Computed values

Calculations on the initial uptake of Mo(C6H6)2 after the inhibitor acetic acid (100 Pa; a layer with a one-molecule gap in each cell wherever it stays) on clean W(110) vs. a-Si$_3$N$_4$ bearing 4.3 NH$_2$/nm² and 4.3 NH/nm² (precursor partial pressure 10 Pa) with transition-state theory on optB88-vdW//r2SCAN+rVV10 (no better than guessing on published processes) (remark: r2SCAN+rVV10 missed its lab check on sticking probabilities; first steps on ideal surfaces, not a film's selectivity; one patch of a glass that a learned potential made; the slab has a lower form; this approach missed its lab check on selectivity; uptake on Si3N4 is rough; uptake on W(110) is rough) yield a log10[uptake rate on W(110) / uptake rate on Si$_3$N$_4$] at 150 °C of -32.1, a log10[uptake rate on W(110) / uptake rate on Si$_3$N$_4$] at 250 °C of -26.1 and a log10[uptake rate on W(110) / uptake rate on Si$_3$N$_4$] at 350 °C of -21.9.